Computed values

| compound | symmetry | system | method | remark | result |
|---|---|---|---|---|---|
| NaIn2Cl3 | C2/m, no. 12 | - | SCAN | - | calculated band gap 1.85 eV |
| WMo2Se2Te4 | P-6m2, no. 187 | biaxial ε_∥ = -4.5%, (0001) plane | DFT (r2SCAN) | - | calculated band gap 0.50 eV |
| Mg2Sc2Cu | I4/mmm, no. 139 | under uniaxial strain of -0.5% in the [100] direction | HSE03 | - | volume 21.0 Å³ per atom |
| Sc2VPO8 | I-4m2, no. 119 | - | DFT-PBEsol | - | birefringence (extraordinary less ordinary index) 0.211 |
| KLiAgVTe4 | I-4, no. 82 | - | DFT (r2SCAN) | without LO-TO splitting | top optical phonon 298 cm⁻¹ |
| ZrNb3C2N2 | P4/mmm | - | rev-vdW-DF2 | - | calculated band gap 0.00 eV |
| Sr3PtO4 | I4/mmm, no. 139 | - | MACE-MPA-0 (machine-learned potential) | without LO-TO splitting | top optical phonon 583 cm⁻¹ |
| KCdClBr2 | P21/m, no. 11 | - | DFT-PBEsol | without LO-TO splitting | top optical phonon 249 cm⁻¹ |